DFT results

## Al6CoNiTa4 (P2/m, no. 10)
GGA-PBEsol results
V/N: 14.5 Å^3/atom

## In3SbTe2(100) surface (Immm, no. 71), slab thickness = 6.5 Å
r²SCAN results
density of electronic states g(E) within roughly 0.2 eV on either side of the Fermi level: 0.543 states/eV per atom

## AgZr3 (Pm-3n, no. 223), Cu substituting for Ag, substituted fraction x = 1/8
vdW-DF2 results
density of electronic states g(E) within roughly 0.4 eV on either side of the Fermi level: 1.202 states/eV per atom

## CaCr2O8Sr(100) surface (I-4m2, no. 119), slab thickness = 11.1 Å
HSEsol results
ionization potential (IP): 8.36 eV

## Ba2Au2SnAs (P-6m2), (11-20) surface, 9.2 Å film
HSE results
E_vac − EF: 3.41 eV

## Rh2Sc7Se2(010) surface (Imm2, no. 44), slab thickness = 14.0 Å
r²SCAN results
E_vac − EF: 3.77 eV

## GaTi2 (I4/mmm, no. 139)
HSE results
density of electronic states g(E) within roughly 0.4 eV on either side of the Fermi level: 0.432 states/eV per atom

## Cu2RuPtZn (C2)
GGA-PBEsol results
longitudinal wave speed cL in a polycrystal: 4.803 km s⁻¹
isotropic aggregate VS: 2.216 km s⁻¹
elastic Debye temperature θD: 316.2 K

## HfZrS4 (C2/m), sheet, 2 layers
HISS results
calculated minimum direct band gap: 2.402 eV

## Al3C3Hf4Ti2 (C2/c, no. 15), neutral vacancy on the C sublattice (site 1 of 2), 24 atoms/cell
HSE results
density of electronic states g(E) within roughly 0.4 eV on either side of the Fermi level: 0.331 states/eV per atom

## BaGeNi2(11-20) surface (R-3m, no. 166), slab thickness = 8.2 Å
r²SCAN results
γ_surf: 1.00 J/m^2

## Ag3Sn, (0001) film, slab thickness of about 7 Å
r²SCAN+rVV10 results
calculated Eg: 0.00 eV

## Sc3GaO (Cmcm), (110) surface, 12.7 Å film
DFT-LDA results
remark: doubtful: it includes the strain energy of another functional's geometry
γ_surf: 1.77 J/m^2

## Hg2Se3Sn4Te3 (Pm, no. 6)
PET-MAD-S 1.6 (machine-learned potential) results
shear modulus (VRH average): 12.09 GPa
Young's modulus E in the Hill approximation: 32.66 GPa
highest Γ-point phonon frequency of the simulation cell: 184.5 cm-1
νH: 0.351
longitudinal wave speed cL in a polycrystal: 2.832 km s⁻¹
isotropic aggregate VS: 1.358 km s⁻¹

## HgMg2Te4Zn (Pm, no. 6)
r²SCAN results
lattice parameter along the a axis: 7.836 Å
unit-cell edge length b: 4.524 Å
cell parameter along the c axis: 7.853 Å

## Al2As3In (Pmn2_1, no. 31), Pb substituting for In, substituted fraction x = 1/4
GGA-PBEsol results
calculated highest occupied to lowest unoccupied eigenvalue gap: 0.000 eV

## CuMoO4-III (P-1, no. 2), Cl substituting for O (next to 1 Cu and 2 Mo), 12.5% Cl substitution
r²SCAN results
remark: not the ground state
total spin moment ms of the cell: 1 μ_B
maximum site-projected spin moment: 0.523 μ_B

## CsF2(001) surface (I4/mmm, no. 139), slab thickness = 17.8 Å
GGA-PBEsol results
density of electronic states g(E) within roughly 0.2 eV on either side of the Fermi level: 0.443 states/eV per atom

## AlBrI2 (Cm, no. 8), neutral vacancy on the Al sublattice, 36 atoms/cell
optPBE-vdW results
remark: doubtful
total spin moment ms of the cell: 0.217 μ_B
maximum site-projected spin moment: 0.030 μ_B

## Ni3Ta (P6_3/mmc, no. 194)
TASK results
density of electronic states g(E) within roughly 0.2 eV on either side of the Fermi level: 0.469 states/eV per atom

## AuPt4Sn (P2_1/m, no. 11)
rMS-RPBEl results
density of electronic states g(E) within roughly 0.4 eV on either side of the Fermi level: 0.567 states/eV per atom

## BiLuO2(11-20) surface (R-3m, no. 166), slab thickness = 3.4 Å
r²SCAN results
ionization potential (IP): 3.83 eV

## CGe7Si4Sn4 (Pm, no. 6), neutral vacancy on the Sn sublattice (site 2 of 4), 32 atoms/cell
GGA-PBEsol results
density of electronic states g(E) within roughly 0.4 eV on either side of the Fermi level: 0.220 states/eV per atom

## Al6NiRh3 (P3m1, no. 156)
PET-OMat-S (machine-learned potential) results
V/N: 15.2 Å^3/atom

## L12 FePd3, Sc substituting for Pd, substituted fraction x = 1/24
HSE results
energy of substitution: -2.09 eV

## CN (Pnnm), (010) surface, 7.9 Å film
DFT-LDA results
remark: doubtful: it includes the strain energy of another functional's geometry
γ_surf: 2.29 J/m^2

## awaruite (FeNi3), In substituting for Ni, substituted fraction x = 1/24
r²SCAN results
density of electronic states g(E) within roughly 0.4 eV on either side of the Fermi level: 0.662 states/eV per atom
spin polarization P close to the Fermi level: -57.29 %
maximum site-projected spin moment: 3.214 μ_B

## NaNiO2(010) surface (Pmmn, no. 59), slab thickness = 6.8 Å
r²SCAN results
maximum site-projected spin moment: 0.883 μ_B

## GeNi2SiTi2(010) surface (Pmc2_1, no. 26), slab thickness = 21.1 Å
r²SCAN+rVV10 results
E_vac − EF: 4.01 eV

## Ba2Rh(101) surface (P4_2/mnm, no. 136), slab thickness = 7.7 Å
r²SCAN+SOC results
density of electronic states g(E) within roughly 0.2 eV on either side of the Fermi level: 0.904 states/eV per atom

## AsIn6P4Sb (P3m1, no. 156), neutral vacancy on the In sublattice (site 1 of 6), 36 atoms/cell
DFT-LDA results
remark: doubtful: the moment doesn't fit the electron count, so bands are partly filled on this k-mesh
calculated highest occupied to lowest unoccupied eigenvalue gap: 0.000 eV

## Ga2InTe3, neutral vacancy on the Te sublattice (site 6 of 6) in a sheet, 36-atom supercell, referenced to the pure elements
r²SCAN-L results
remark: doubtful: it includes the strain energy of another functional's geometry
E_form: 1.81 eV